Simulation summary

crystal  space group  case  method  remark  result
Hf5S8  R-3m, no. 166  -  r2SCAN meta-GGA  -  density 7.21 g/cm³; energy above competing phases -5 meV/atom; states at Fermi level 0.31 per eV per atom
CaY4ReIr2AlH24  P3m1, no. 156  (11-20) face  r2SCAN meta-GGA  -  surface energy 0.68 J/m2
Li2Mn(CO3)F2  Pbam, no. 55  -  r2SCAN meta-GGA  -  bulk modulus 71 GPa
Sc3GeTe2  Immm, no. 71  -  r2SCAN+rVV10  -  bulk modulus 72 GPa
Re3B  R-3c, no. 167  (01-12) face  r2SCAN meta-GGA  -  work function 4.56 eV
NH4In8(PH4)I10  P-4  -  r2SCAN+rVV10  -  bulk modulus 15 GPa
LiReC  F-43m  -  r2SCAN meta-GGA  -  volume 9.9 Å³/atom
Na6Ni3Si46  Pm-3, no. 200  -  HSE06 hybrid DFT  -  formation energy 0.00 eV/atom
ordered BeSe0.5S0.5  I-42d, no. 122  -  r2SCAN meta-GGA  -  magnetic moment 0.00 μB/atom
GaAlGe4As2  R3m  -  r2SCAN+rVV10  -  volume 22.7 Å³/atom
CuB4S5  C2/m, no. 12  -  r2SCAN meta-GGA  -  volume 14.9 Å³/atom
Sc2TcNi  P4/mmm, no. 123  -  r2SCAN meta-GGA  the magnetic order is undecided  largest atomic moment 0.30 μB; magnetisation 0.06 T; size of the spin polarisation at Fermi level 24 %; lead of parallel spins over the best other order 0.0 meV per magnetic atom
RbPrZnS3  Cmcm, no. 63  -  r2SCAN+rVV10  -  density 3.97 g/cm³; energy above competing phases 31 meV/atom
Cs2Nd2(SeO3)(TeO3)I4  P21/m, no. 11  temperature: 300  r2SCAN meta-GGA  -  lattice thermal conductivity along c at 300 K by the Boltzmann equation in r2SCAN 0.23 W/(m K)
CaDyTiNbO4N2  Pm, no. 6  -  r2SCAN meta-GGA  -  density 6.08 g/cm³; energy above competing phases 38 meV/atom
Cu3O4  P4/m, no. 83  -  harmonic phonons (r2SCAN+U, with PBEsol+U's Born charges)  -  lowest optical phonon at Γ (negative if imaginary) by r2SCAN+U 37 cm⁻¹; highest phonon at Γ without the LO shift by r2SCAN+U 679 cm⁻¹; lowest phonon among the waves that double the cell (negative if imaginary) by r2SCAN+U 16 cm⁻¹; most imaginary phonon (negative, or 0 if there is none) by r2SCAN+U 0 cm⁻¹; top of the phonon spectrum by r2SCAN+U 687 cm⁻¹; mean phonon frequency by r2SCAN+U 382 cm⁻¹
Nb6V3O11  P-3m1  -  r2SCAN meta-GGA  -  formation energy -2.42 eV/atom
Ga2SeS2  Imm2, no. 44  -  r2SCANh  -  volume 22.9 Å³/atom
Li2NiPdO4  P2/m, no. 10  -  r2SCAN+U  -  density 5.51 g/cm³
TiSn3O5  R3  -  r2SCAN+rVV10  -  volume 16.2 Å³/atom
molybdomenite (lead selenite)  -  -  GLLB-SC  -  theoretical excess of the least direct gap over the band gap in GLLB-SC 0.00 eV
MgGa2N2  R-3m, no. 166  -  HSE06 with spin-orbit coupling where it matters, averaged at 300 K, over all directions  -  mean hole mass in HSE06 0.50 mₑ
CuCd2AlTe4  I-42m, no. 121  -  r2SCAN+rVV10  -  shear modulus 18 GPa; Young's modulus 49 GPa
SrBe4ZrO7  P63mc  -  r2SCAN, Reuss's bound at 300 K  -  Reuss bulk modulus at 300 K by r2SCAN 186.3 GPa
LiCr(CO3)2  R-3  -  r2SCAN+U  -  volume 9.0 Å³/atom
W2MoO9  P2, no. 3  temperature: 300  HSE06 hybrid DFT  -  lattice thermal conductivity in its best direction at 300 K by the Boltzmann equation in HSE06 7.93 W/(m K); mean lattice thermal conductivity with one isotope of each element at 300 K by the Boltzmann equation in HSE06 4.94 W/(m K); share of the heat-carrying phonons' scattering that is by four-phonon collisions at 300 K by the Boltzmann equation in HSE06 6.0 %; free path beyond which half of the heat is carried at 300 K by the Boltzmann equation in HSE06 22.0 nm; lattice thermal conductivity along a at 300 K by the Boltzmann equation in HSE06 3.48 W/(m K); lattice thermal conductivity along b at 300 K by the Boltzmann equation in HSE06 7.93 W/(m K)
GaAl3S6  P1  -  r2SCAN meta-GGA  -  volume 21.9 Å³/atom
LaCd2ZnP3  Cmcm  -  DFT (PBEsol)  -  bulk modulus 65 GPa
YGe2Si6O  R-3m, no. 166  -  HSE06 hybrid DFT  -  theoretical least direct gap 1.89 eV
CdHfN2  I-42d, no. 122  (112) face  r2SCAN+rVV10  may be polar  surface energy 2.07 J/m2
Li2Y2MgHfZr3N8  P3m1, no. 156  -  r2SCAN meta-GGA  -  magnetic moment 0.00 μB/atom
Cu2Ga2SeS3  C2  -  r2SCAN+rVV10  -  bulk modulus 85 GPa